compound & symmetry & case & method & remark & result \\
\hline
transfer of W$_{2}$Br$_{8}$S$_{2}$ from the crystal to the gas phase & - & molecular crystal, space group P21/c, Z = 2 in the primitive cell & rev-vdW-DF2 & this method missed its lab check on differences between like compounds & zero-point energy contribution to the sublimation enthalpy -2.0 kJ mol⁻¹ \\
interstitial H atom in the vicinity of the a-HfO$_{2}$/a-InGaZnO$_{4}$ interface & - & 1.0 Å inside a-InGaZnO$_{4}$ from interface 2, coordinated by 1 O (q = +1) or by 1 Hf and 2 Zn (q = -1) & DFT-HSE06 & one site in one model & integrated spin density in charge state +1 0.00 μ_B; nearest-neighbour distance of the H atom (H–O), q = +1 0.965 Å; q$_{IAO}$(H), charge state +1 0.33 e \\
gaseous MoO2Cl2(OH2) & - & name: aquadichlorodioxomolybdenum & B2GP-PLYP-D3(BJ)//ωB97X-D3(BJ) & not checked against measurements & IE_ad 10.39 eV; E(neutral) − E(anion) with both at the neutral equilibrium geometry 0.92 eV; adiabatic EA with the anion optimized to a complex of weakly interacting fragments 2.41 eV; vertical photodetachment energy of the anion (loosely associated fragments) 3.07 eV \\
4H-SiC & - & W$_{Si}$, 4H polytype, charge +1, spin 1/2, on the quasi-cubic site of Si, about Cs symmetry, nucleus: Si with 4 C at 1.87 to 1.91 Å, 3.06 Å from the atom with the most spin, mean of 2 alike & DD-PBE0 on HSE06 geometries & - & local spin population from Voronoi analysis 0.007 electrons \\
Al$_{7}$BN$_{8}$ & Cm, No. 8 & Si$_{B}$, chemically ordered alloy, elemental reservoirs (Δμ$_{i}$ = 0 for all species) & rev-vdW-DF2 with HSE06 band edges & not checked against measurements & midgap formation energy -1.59 eV; favored charge state for the Fermi level at the gap center 1 e \\
amorphous Ga-Zn oxide (Ga:Zn = 1:1) & - & O vacancy (charge +1; the missing O was bonded to 1 Ga and 2 Zn; nearest metals Ga at 1.6 Å, Zn at 1.8 Å, Zn at 2.3 Å, Ga at 3.1 Å and Ga at 3.5 Å) & HSE06 on r²SCAN geometries & not checked against measurements; a learned potential made the glass; this form is never the stable one in HSE06 & In, Ga and H hyperfine-induced ESR width (SD of the full spectrum about its centre) 84.5 mT; RMS field spread σ$_{B}$ of the whole In, Ga and H EPR hyperfine pattern about its center of gravity (largest single-nucleus contribution excluded) 0.8 mT; unpaired-spin participation ratio relative to the cell size (about 160 atoms) 0.034 \\
amorphous SiO$_{2}$ surface bearing 4.1 OH groups per nm² & - & reaction O-H* + HfCp(NMe2)3 → O-Hf(C5H5)(NMe2)2* + HNMe2 (HfCp(NMe2)3 = (cyclopentadienyl)tris(dimethylamido)hafnium) at a full inhibitor layer of benzotriazole (bound by benzotriazole + OH* → C6H4N3* + H2O; 2.1 per nm²), 1.45 nm² supercell, gas pressure 10 Pa & transition-state theory on HSE06-D3(BJ)//r²SCAN+rVV10 & not checked against measurements; from a constrained structure, not a true saddle; one patch of a glass that a learned potential made; the slab has a lower form; the top may be a constrained point on the way into the layer; with estimated vibrations & k$_{B}$ T² d ln k/dT for the reaction from the adsorbed state at 250 °C 0.47 eV; log10 of the rate constant from the adsorbed state in s⁻¹ at 250 °C 7.5; log10(k$_{rev}$/s⁻¹) at 250 °C 4.5; log10 of the reaction probability at 250 °C -2.3 \\
amorphous InGaZnO4 of low density (4.75 g/cm³) & - & Zn atom (neighbours O at 1.82, 1.88 and 1.91 Å; nearest metal Zn at 3.08 Å; 2.15 Å from the defect) at an O vacancy (charge +1; the missing O was bonded to 1 In and 3 Zn; nearest metals In at 2.1 Å, Zn at 2.1 Å, Zn at 2.4 Å, Zn at 3.0 Å and Zn at 3.1 Å) & LAK on r²SCAN geometries & not checked against measurements; a learned potential made the glass; it may ionize in a larger cell; the isotropic part lacks core polarization; this form is never the stable one in HSE06 & isotropic HFCC of ⁶⁷Zn 1.3 MHz; principal ⁶⁷Zn hyperfine coupling constant of smallest magnitude 0.8 MHz; intermediate-magnitude ⁶⁷Zn A-tensor principal component -1.7 MHz; largest-magnitude ⁶⁷Zn A-tensor principal component 4.8 MHz \\
VC & Fm$\bar{3}$m, No. 225 & H bound to the C vacancy, C vacancy creation plus H insertion beside 6 V, chemical potentials set by H$_{2}$ gas and pure carbon & r²SCAN+rVV10 on rescaled r²SCAN geometries & not checked against measurements; run without spin, though r2SCAN would give the crystal moments & dissolution energy neglecting zero-point vibrations -0.63 eV; solution energy with zero-point vibrational energy (ZPVE) evaluated at the r2SCAN level -0.63 eV \\
elementary step *SiH$_{2}$OC(CH$_{3}$)(CHC(CH$_{3}$)(O)) → *acac + *SiH$_{2}$ over CoSi$_{2}$(111) (Si-terminated) & - & acac: acetylacetonate & harmonic transition-state theory on rev-vdW-DF2 & this method missed its lab check on barriers & log10 of the forward rate constant in s⁻¹ at 200 °C 4.5; log10 of the forward rate constant in s⁻¹ at 300 °C 6.1; log10 of the forward rate constant in s⁻¹ at 400 °C 7.3; log10 of the reverse rate coefficient in s⁻¹ per surface site at 300 °C, for unit coverages of the reacting species 6.3 \\
gas-phase reaction Sc(Me-amd)Cp2 → Sc(Me-amd)Cp + Cp & - & Me-amd: N,N'-dimethylacetamidinate & a collision-limit estimate on ωB97M(2)//PBE0-D3(BJ) with Lindemann falloff & not checked against measurements & lg(k$_{upper}$ / s⁻¹) at 300 °C, 100 Pa of N$_{2}$ -17.3 \\
Ge at the Σ13 (431)[-111] symmetric tilt grain boundary in bcc Mo & - & substituting on the most open Mo site, one solute atom per 1.01 nm² & DFT-r2SCAN & this method missed its lab check & energy change on moving the solute from a substitutional site in bulk Mo to the segregation site -0.16 eV \\
N on O's site in amorphous In-Zn oxide (In:Zn = 1:3) & - & at an O site originally bonded to Zn at 1.92 Å, Zn at 1.96 Å, Zn at 1.99 Å, Zn at 2.02 Å & HISS & a learned potential made the glass; not checked against measurements, and a related check on crystals missed; a single hole may be bound too weakly; one site in one model & effective U of the defect 0.05 eV \\
W_Ir at the Σ5 (310)[001] STGB of CsCl-type IrAl & - & X_Ir substitutional at the GB, distance to GB plane 1.3 Å, one X atom per 0.85 nm² & DFT-r2SCAN & not checked against measurements & E$_{seg}$ vs. substitutional solute in bulk IrAl (E$_{seg}$ < 0: segregation favored) 0.17 eV \\
isolated slab with 6 metal-atom layers built from bulk P21/c HfO$_{2}$ in the (001) orientation & - & 2×1 cell, bare, doped with 2 Y for Hf and 1 O vacancy per 53 Å² cell, dopants in the middle layers & PBEsol on r²SCAN+rVV10 geometries & not checked against measurements; the doped film is only metastable & solution energy E$_{sol}$ with respect to C-type Y$_{2}$O$_{3}$ and monoclinic HfO$_{2}$ 0.785 eV per Y; doping-induced change in vacuum-level offset (absolute value) 0.14 eV \\
sublimation Ga2(dmae)2Cl4(s) → Ga2(dmae)2Cl4(g) & - & molecular crystal, space group P21/c, Z = 2 in the primitive cell & r²SCAN+rVV10//rev-vdW-DF2 & the same calculation in rev-vdW-DF2 missed its lab check on differences between like compounds & static-lattice sublimation energy 151.2 kJ mol⁻¹; enthalpy of sublimation at 298 K 146.1 kJ mol⁻¹ \\
Zn-Si co-doped wurtzite GaN with 4.17% Zn and 4.17% Si on the cation sites & - & stress-free, Ga$_{44}$Zn$_{2}$Si$_{2}$N$_{48}$ SQS supercell, one configuration, monodomain & r²SCAN+rVV10 & not checked against measurements & piezoelectric coefficient e$_{33}$ 0.79 C m⁻²; piezoelectric coefficient e$_{31}$ -0.44 C m⁻²; piezoelectric coefficient e$_{15}$ -0.31 C m⁻²; clamped-film piezoelectric coefficient e$_{31}$,f -0.64 C m⁻² \\
wurtzite GaN doped with 8.33% Sc on the cation sites & - & (0001) film, equibiaxial strain +1%, one SQS realization, cell contents Ga$_{44}$Sc$_{4}$N$_{48}$ & DFT-PBEsol & not checked against measurements & ε$_{11}$^S (static, ⊥ c) 10.71; static dielectric constant parallel to c at constant strain, ε$_{∥}$^S 12.01 \\
a free-standing (101) film of 4 cation layers cut from polar orthorhombic (Pca21) Hf0.5Zr0.5O2 & - & polar axis c, Hf and Zr in alternate planes, with 3 H2O taken up on each face and 1 × (H⁺ taken off on the positive face and H⁺ added on the negative face) per 37 Å² cell & HSE06 on r²SCAN+rVV10 geometries & not checked against measurements; sensitive to the arrangement of H & electron potential energy in vacuum outside the positive polar surface minus that outside the negative one 1.24 eV; change in ionization potential relative to the bare film (from the bulk VBM, averaged over both surfaces) -0.11 eV \\
third transition state in the aqueous cleavage of the Ge-O bond of Ge(OH)2F-OGe(OH)3 (a cluster model of GeO2) by F⁻ & - & 3 further explicit waters, etchant at 1 mol/L, associative path; at this point: 2 H transfers & ωB97M-V/SMD//B3LYP-D4 & - & Wiberg bond index of the Ge–O bond to the leaving group 0.42; IAO atomic charge at the Ge centre 1.73 e; charge of the departing O atom in the intrinsic atomic orbital basis -0.89 e \\
amorphous phase of In-Ga-Zn-O with 2:2:1 cation stoichiometry & - & In atom (with a share of the trapped electrons; neighbours O at 2.10, 2.15, 2.21 and 2.53 Å; nearest metal In at 2.83 Å; 4.74 Å from the defect) at interstitial H (charge -1; as a hydroxyl; nearest metals Ga at 2.4 Å, In at 2.6 Å, In at 2.7 Å, In at 3.2 Å and In at 3.2 Å) & r²SCAN ΔSCF & not checked against measurements; a learned potential made the glass; metals trap two of the electrons, and in HSE06 such forms are almost never as stable as charge +1; includes a lasting rearrangement of the glass; without the cell's charged background, about 0.2 eV higher per unit of positive charge & In 3d chemical shift in binding energy, referenced to the average of all In sites in the defect-free film -0.53 eV \\
β-phase Si$_{3}$N$_{4}$(0001) with 6.0 NH$_{2}$ and 6.0 NH per square nanometre and InCl$_{3}$ adsorbed on it & - & not dissociated, surface concentration 0.67E14 cm-2 & HSE06-D3//r²SCAN+rVV10 & not checked against measurements; counts from the monomer, though the vapour can be largely dimers & adsorption energy (negative if bound) -2.18 eV \\
interfacial Ti in the Mo(110)/Si$_{3}$N$_{4}$(0001) coincidence interface (beta polymorph of Si$_{3}$N$_{4}$) & - & solute coverage 1 atom per 1.05 nm², 15:2 coincidence cell, 19.5° rotation, Si$_{3}$N$_{4}$ strained 3.6% and 1.5% & DFT-r2SCAN & not checked against measurements; an idealized interface, with no sites tried inside the Si3N4 & free-surface segregation energy of a solute from a substitutional site in bulk Mo to the Mo fracture surface (negative if bound) -0.08 eV \\
an SnS-type monolayer of SnS & - & at +2% biaxial strain, uniform polarization reversal at fixed lattice, s is the path length over all atoms & r²SCAN+rVV10 & not checked against measurements & polar displacement of the metal atoms along the armchair direction at s = 0.17 Å 0.40 Å; polar displacement of the metal atoms along the armchair direction at s = 0.35 Å 0.28 Å; polar displacement of the metal atoms along the armchair direction at s = 0.54 Å 0.14 Å; polar displacement of the metal atoms along the armchair direction at s = 0.72 Å 0.05 Å; polar displacement of the metal atoms along the armchair direction at s = 0.91 Å 0.00 Å \\